Calculated properties

r²SCAN+rVV10 with independent particles and HSE06's gap, where absorption reaches 1 per μm predicts that chalcopyrite magnesium germanium arsenide has an absorption onset (α = 1 μm⁻¹) of 1.78 eV.
r²SCAN with independent particles and r²SCANh's gap, where absorption reaches 1 per μm gives Mg2Sn2AsP3 in C2, monoclinic (gap: own, wavelength: 1550, thickness: 500) an absorption onset (α = 1 μm⁻¹) of 2.17 eV.
r²SCAN with independent particles and HSE06's gap, where absorption reaches 1 per μm predicts that wurtzite AlN in P63mc has an absorption onset (α = 1 μm⁻¹) of 5.69 eV.
r²SCAN with independent particles and HSE06's gap, where absorption reaches 1 per μm gives perovskite potassium magnesium hydride (remark: by direct transitions alone, 2.30 eV above the indirect gap) an absorption onset (α = 1 μm⁻¹) of 5.86 eV.
r²SCAN+rVV10 with independent particles and HSE06's gap, where absorption reaches 1 per μm predicts that CsAs2Te4 in P-1 (remark: by direct transitions alone, 0.09 eV above the indirect gap) has an absorption onset (α = 1 μm⁻¹) of 1.50 eV.
r²SCAN+rVV10 with independent particles and HSE06's gap, where absorption reaches 1 per μm predicts that DySb3S6 in P21/m (remark: 0.48 eV above the gap) has an absorption onset (α = 1 μm⁻¹) of 2.00 eV.
r²SCAN+rVV10 with independent particles and HSE06's gap, where absorption reaches 1 per μm gives cubic K2Sn2O3 (gap: HSE06, wavelength: 589, thickness: 500) (remark: by direct transitions alone, 0.05 eV above the indirect gap) an absorption onset (α = 1 μm⁻¹) of 1.80 eV.
r²SCAN with independent particles and r²SCANh's gap, where absorption reaches 1 per μm predicts that Cu2SiTe3 in Cc, monoclinic (gap: own, wavelength: 589, thickness: 500) (remark: by direct transitions alone, 0.14 eV above the indirect gap) has an absorption onset (α = 1 μm⁻¹) of 1.08 eV.
r²SCAN with independent particles and HSE06's gap, where absorption reaches 1 per μm predicts that chalcopyrite InGaP2 in I-42d (gap: HSE06, wavelength: 589, thickness: 500) has an absorption onset (α = 1 μm⁻¹) of 2.27 eV.
r²SCAN with independent particles and HSE06's gap, where absorption reaches 1 per μm predicts that Ba2MgH6 in P-3m1, trigonal (remark: by direct transitions alone, 0.16 eV above the indirect gap) has an absorption onset (α = 1 μm⁻¹) of 4.04 eV.
r²SCAN with independent particles and HSE06's gap, where absorption reaches 1 per μm gives Na3Ag3W2O6F6 in R-3, rhombohedral (remark: by direct transitions alone, 0.39 eV above the indirect gap) an absorption onset (α = 1 μm⁻¹) of 4.41 eV.
r²SCAN+rVV10 with independent particles and HSE06's gap, where absorption reaches 1 per μm gives cesium hexachlororhenate in Fm-3m, cubic (gap: HSE06, wavelength: 589, thickness: 500) (remark: by direct transitions alone, 0.29 eV above the indirect gap) an absorption onset (α = 1 μm⁻¹) of 3.25 eV.
r²SCAN with independent particles and HSE06's gap, where absorption reaches 1 per μm predicts that Ba3Ge6O9N4 in P3, trigonal (gap: HSE06, wavelength: 589, thickness: 500) (remark: by direct transitions alone, 0.53 eV above the indirect gap) has an absorption onset (α = 1 μm⁻¹) of 5.29 eV.
r²SCAN with independent particles and HSE06's gap, where absorption reaches 1 per μm predicts that Pb4La2O7 in P-1, triclinic (remark: by direct transitions alone, 0.11 eV above the indirect gap) has an absorption onset (α = 1 μm⁻¹) of 3.52 eV.
r²SCAN with independent particles and HSE06's gap, where absorption reaches 1 per μm gives LuBiO3 in R3c, rhombohedral (remark: by direct transitions alone, 0.22 eV above the indirect gap) an absorption onset (α = 1 μm⁻¹) of 4.64 eV.
r²SCAN+rVV10 with independent particles and HSE06's gap, where absorption reaches 1 per μm predicts that In2AlAs3 in I-4m2 has an absorption onset (α = 1 μm⁻¹) of 1.22 eV.
r²SCAN+rVV10 with independent particles and HSE06's gap, where absorption reaches 1 per μm gives orthorhombic LaInO3 in Pnma (remark: 0.45 eV above the gap) an absorption onset (α = 1 μm⁻¹) of 4.84 eV.
r²SCAN with independent particles and r²SCANh's gap, where absorption reaches 1 per μm gives Cu2AlBSe4 in I-4, tetragonal (gap: own, wavelength: 589, thickness: 500) an absorption onset (α = 1 μm⁻¹) of 2.74 eV.
r²SCAN with independent particles and HSE06's gap, where absorption reaches 1 per μm predicts that Ca3SbBO3 in P6_3/mmc, hexagonal (remark: by direct transitions alone, 0.33 eV above the indirect gap) has an absorption onset (α = 1 μm⁻¹) of 3.22 eV.
r²SCAN with independent particles and HSE06's gap, where absorption reaches 1 per μm gives Ba2ZnAs2 in Ibam (remark: by direct transitions alone, 0.23 eV above the indirect gap) an absorption onset (α = 1 μm⁻¹) of 1.40 eV.
r²SCAN with independent particles and HSE06's gap, where absorption reaches 1 per μm gives Ga8O5(BO4)(BO3)3 in Cm, monoclinic (remark: 1.05 eV above the gap) an absorption onset (α = 1 μm⁻¹) of 5.87 eV.
r²SCAN+rVV10 with independent particles and HSE06's gap, where absorption reaches 1 per μm gives CuMnInSe3 in P-4 an absorption onset (α = 1 μm⁻¹) of 1.48 eV.
r²SCAN with independent particles and HSE06's gap, where absorption reaches 1 per μm predicts that Ba2Lu2O5 in Ima2, orthorhombic (remark: 0.76 eV above the gap) has an absorption onset (α = 1 μm⁻¹) of 4.56 eV.
r²SCAN with independent particles and HSE06's gap, where absorption reaches 1 per μm predicts that AgBiW2O8 in C2/m (remark: by direct transitions alone, 0.15 eV above the indirect gap) has an absorption onset (α = 1 μm⁻¹) of 4.12 eV.